First-principles data

compound  system  functional  remark  NQCC C_Q for ¹⁷O [MHz]
amorphous-phase InGaZnO4  O atom (bonded to 1 In, 1 Ga and 1 Zn; 2.43 Å from the defect) at interstitial H (charge -1; as H on metal; nearest metals Ga at 1.6 Å, Zn at 1.8 Å, Ga at 2.9 Å, In at 3.0 Å and Ga at 3.2 Å)  HSE06 on r2SCAN geometries  such values missed their lab check; a learned potential made the glass; usually not the lowest form at this charge  5.54